Formula & Symmetry & System & Theory & Remark & Result \\
\hline
La,F-codoped polar orthorhombic HfO2 (Pca2₁) with La on 12.5% of cation sites and F on 6.25% of anion sites & - & cell and ions relaxed to zero stress, single Hf28La4O60F4 SQS cell & HSE & not checked against measurements & K_VRH 191 GPa; Hill-averaged shear modulus 95 GPa \\
protonolysis reaction HfI4 + (CH3)2NNH2 → Hf(CH3N(CH3)NH)I3 + HI in the gas phase & - & - & ωB97X-D3(BJ) & - & newly formed Hf–N bond distance in product 1 1.99 Å; Mayer's bond order for the new hafnium-nitrogen bond in the first-listed product 1.45; Hirshfeld charge of Hf in the first product 0.46 e; d(H–I) of the new bond in the second product 1.61 Å; second-product Mayer bond order for the newly created H–I bond 0.99 \\
MoP & P-6m2 & Ga migration by the vacancy mechanism, on P's site, paired with a vacancy of P & r²SCAN & not checked against measurements; activation energies built on it missed their lab check & in-plane migration barrier, (001) plane 1.95 eV; upper bound on the migration barrier for three-dimensional diffusion 4.57 eV; E_saddle,max (solute hops) − E_min (solute–vacancy pair) 1.52 eV \\
an O vacancy near the interface of HfO2/SiO2 on Si(001) (model 2) & - & 2.8 Å into the amorphous SiO2 from interface 3, the second interface of SiO2 with HfO2, at a site bonded to 2 Si & HSE & one site in one model; one charge is only metastable; the carrier is trapped on other atoms nearby; its rebonding leaves an atom further out short of a bond; the defect moves or rebonds away from this site; not converged with the cell's size; this method missed its lab check & energy of the +1/0 charge transition level above the valence-band maximum of silicon -1.92 eV; trap level depth E_c − E_t for the +1/0 transition, relative to E_c of silicon 3.05 eV; trap energy E_T − E_V for the +1/0 transition, with respect to the a-HfO2 valence band 0.83 eV; CTL (+1/0) depth below the a-HfO2 CBM 4.73 eV; trap energy E_T − E_V for the +1/0 transition, with respect to the a-SiO2 valence band 1.72 eV; CTL (+1/0) depth below the a-SiO2 CBM 5.75 eV \\
InGaZnO4:P (R3m, 11.1% substitution on the Ga site, [P] = 1.4×10²¹ cm⁻³) & - & non-SOC calculation, crystal with distinct Ga and Zn layers, ordered array of charge-neutral dopants, local symmetry C_s, undoped lattice constants from r2SCAN & LAK on r2SCAN geometries & the same calculation in HSE06 missed its lab check; another form is close in energy, and other methods may prefer it & Fermi level position with respect to the valence band edge (E_F − E_v) 3.750 eV; doping-induced increase in optical bandgap 1.775 eV; electron conductivity effective mass 0.635 m₀; ω_p (unscreened) 2.43 eV \\
non-crystalline In–Ga–Zn oxide with [In]:[Ga]:[Zn] = 10:1:1 & - & O atom (bonded to 4 In at 2.07 to 2.28 Å), defect-free, melt-quenched sample 7 & r²SCAN & such values missed their lab check; a learned potential made the glass & electric quadrupole coupling constant C_Q of the O-17 nucleus -2.37 MHz; asymmetry parameter of the nuclear quadrupole interaction 0.19 \\
non-crystalline In2O3 & - & O atom (bonded to 3 In; 2.81 Å from the defect) at an O vacancy holding two H (charge 0; as two H on metals; the missing O was bonded to 3 In; nearest metals In at 2.2 Å, In at 2.3 Å, In at 2.4 Å, In at 3.2 Å and In at 3.2 Å) & LAK on r2SCAN geometries & such values missed their lab check; a learned potential made the glass & electric quadrupole coupling constant C_Q of the O-17 nucleus 5.82 MHz \\
the aqueous conversion of [Zr(C8H4O4)(OH)2(H2O)3] (capped octahedral, singlet, ligand bound by 2 carboxyl O) to [Zr(C8H5O4)(OH)3(H2O)2] (octahedral, singlet, ligand bound by 1 carboxyl O, protonated at carboxyl O) & - & balanced by liquid water; ligand, in any protonation state: phthalate & PBE0-D3(BJ)/SMD//B3LYP-D4 with no outer waters & not checked against measurements & standard free energy change ΔG° at 25 °C 0.8 kJ mol⁻¹ \\
GaAs & F-43m & Au on Ga's site at the Ga core of the perfect 60° dislocation, Burgers vector 1/2⟨110⟩, line along ⟨110⟩, glide plane (111), core structure: glide set, with a 5/7 ring and a single period, one defect per 16.0 Å of line & r²SCAN & not checked against measurements & (+1/0) transition level above the bulk valence band maximum for the defect in bulk material 0.02 eV; (0/-1) transition level above the bulk valence band maximum for the defect in bulk material 0.27 eV; (-1/-2) transition level above the bulk valence band maximum for the defect in bulk material 0.57 eV \\
H-elimination step BH2N(C(CH3)(NCH3))(CH3)(ad) → BHN(C(CH3)(NCH3))(CH3)(ad) + H(ad) on Ru(10-15) & - & - & RPBE//rev-vdW-DF2 & a lower, chelated state may have been missed & transition-state energy relative to the adsorbed reactant 0.14 eV \\
InGaZnO4 & P2/m & Li on Zn's site next to N on O's site, with its cations ordered, on the O site with 2 Ga + 2 Zn neighbours at a mean 2.03 Å, net spin 1 μB at charge -1 and 0 μB at charge -2 & HSE & the pair isn't bound at some charges; such barriers missed their lab check, and real ones can be far lower & classical activation energy for electron capture at charge -1, from the CC diagram 0.31 eV; electron capture barrier from Marcus theory (initial charge state -1) 0.28 eV; activation barrier for capture of a hole at charge -2, Marcus model 0.41 eV \\
SiH3N(CH3)2* scission to SiH2N(CH3)2* + H* on Si-terminated IrSi (011) (axis convention b < a < c) precovered by 19.1 Ir nm⁻² & - & surface cell area 1.57 nm² & harmonic transition-state theory on RPBE//rev-vdW-DF2 & the saddle is mainly another motion than the bond's breaking; may be too fast, as any rise to the separated fragments isn't counted & log10 of the reactive uptake coefficient per gas-surface collision at T = 300 °C -2.4 \\
amorphous HfO2 surface model (OH coverage = 6.7 nm⁻²) & - & band of the O-H stretch of hydrogen-bonded OH bonded to two Hf (one mode per cell) at the reacting site before the step O-HfCl3* + H2O → O-HfCl2(OH)* + HCl (earlier: HfCl4 binds at O-H and loses Cl as HCl), cell area 1.2 nm² & r2SCAN+rVV10 & such values missed their lab check in r2SCAN+rVV10; one small patch, and a learned potential made the glass & vibrational frequency in the harmonic approximation 2540 cm^-1; harmonic wavenumber ν̃ of the deuterated analogue (D instead of H) 1857 cm^-1 \\
β-Si3N4(0001) with 6.0 OH and 6.0 NH per nm², after adsorbing 2.7 HF per nm² & - & 1.50 nm² cell & r2SCAN+rVV10 & a rebuilt layer, which a real surface needn't reach; from a provisional projection; the starting surface has a lower form & ⟨ICOHP⟩ of intact N–Si back bonds, before modification, surface N sites taking up 1 added H -8.23 eV; final-state average ICOHP of the unbroken back bonds to Si of surface N atoms having 1 added H neighbors -8.36 eV \\
NiSi & Pnma, #62 & Ge_Si–O_Ni pair with O off-center, MnP-type, 96-site supercell, pair separation 2.86 Å, lattice-site separation 2.39 Å, no common host neighbors, O coordinated by 3 Si & PBEsol on rescaled r2SCAN geometries & not checked against measurements; may include binding to the vacancy beside O & E_bind (> 0 attractive, < 0 repulsive) 0.182 eV \\
InGaZnO4:Lu (R3m, 11.1% substitution on the Ga site, [Lu] = 1.4×10²¹ cm⁻³) & - & gallium and zinc occupying different crystal layers, neutral dopant superlattice, r2SCAN cell parameters of the undoped host, SOC excluded & r²SCAN & not checked against measurements & M_rms·V_cell for dopant scattering of electrons (q = 0.73 Å⁻¹, states 1.51 eV from E_c) 48 eV Å³ \\